According to LDA, the (100) surface of MgSnP in P4/nmm (4.4 Å film) (remark: doubtful) has a DOS within ~0.2 eV of E$_F$ of 0.215 states/eV per atom.

At the HSE06 level, the (101) surface of Ca2MgCu4 in I4/mcm (6.0 Å film) (remark: doubtful) shows a DOS within ~0.2 eV of E$_F$ of 0.323 states/eV per atom.

According to optPBE-vdW, a sheet of Zr2TaSe5Te in Cm (2 layers) has a DOS within ~0.2 eV of E$_F$ of 0.407 states/eV per atom.

At the PBEsol level, MnCu$_2$In (110) in Fm$\bar{3}$m (4.3 Å film) shows a DOS within ~0.2 eV of E$_F$ of 0.619 states/eV per atom, a near-E$_F$ spin polarization of -16.85 % and a largest local magnetic moment (spin contribution) of 3.819 Bohr magnetons.

According to HSE12, Ta$_2$NiGe (100) in P2$_1$/m (9.6 Å film) has a DOS within ~0.2 eV of E$_F$ of 0.407 states/eV per atom.

At the HISS level, Cu$_3$Al (11$\bar{2}$0) in P3m1 (4.0 Å film) shows a DOS within ~0.2 eV of E$_F$ of 0.356 states/eV per atom.

According to r2SCAN+SOC, SnGe$_2$ in I4$_1$/amd has a DOS within ~0.2 eV of E$_F$ of 0.044 states/eV per atom.

According to r2SCAN, the (110) surface of Sc5Ir4Pd in P4/mmm (4.5 Å film) (remark: doubtful) has a DOS within ~0.2 eV of E$_F$ of 0.555 states/eV per atom.

At the MS0 level, ScPdSi (001) in Pnma (14.9 Å film) shows a DOS within ~0.2 eV of E$_F$ of 0.653 states/eV per atom.

At the r2SCAN level, a slab cut parallel to the (001) plane of MoPt$_6$Ni$_5$ (about 11 Å thick ({110} on the underlying tetragonal axes)) shows a DOS within ~0.2 eV of E$_F$ of 0.839 states/eV per atom, a near-E$_F$ spin polarization of -43.49 % and a largest local magnetic moment (spin contribution) of 0.863 Bohr magnetons.

According to PBEsol, the (11-20) surface of PtAu3 in R-3m (8.5 Å film) (remark: doubtful) has a DOS within ~0.2 eV of E$_F$ of 0.497 states/eV per atom.

According to PBEsol, a slab cut parallel to the (001) plane of Mg$_3$PdIn (about 9 Å thick (on the ordered crystal's own axes), with Tl for the outermost In) (remark: doubtful) has a DOS within ~0.2 eV of E$_F$ of 0.539 states/eV per atom.

According to HSE06, PtNi$_2$Sn$_4$ (0001) in R$\bar{3}$m (8.9 Å film) has a DOS within ~0.2 eV of E$_F$ of 0.435 states/eV per atom.

According to HISS, Fe$_3$Co$_2$Ni (110) in P4mm (5.2 Å film) has a DOS within ~0.2 eV of E$_F$ of 0.157 states/eV per atom, a near-E$_F$ spin polarization of 50.48 % and a largest local magnetic moment (spin contribution) of 3.372 Bohr magnetons.

At the mTASK level, a slab cut parallel to the (11$\bar{2}$0) plane of Sc$_2$SiS (about 7 Å thick ({110} on the underlying cubic axes)) shows a DOS within ~0.2 eV of E$_F$ of 0.308 states/eV per atom.

At the LDA level, Sc$_3$CoCu$_2$ (010) in Cmmm (20.2 Å film) shows a DOS within ~0.2 eV of E$_F$ of 0.748 states/eV per atom and a largest local magnetic moment (spin contribution) of 0.000 Bohr magnetons.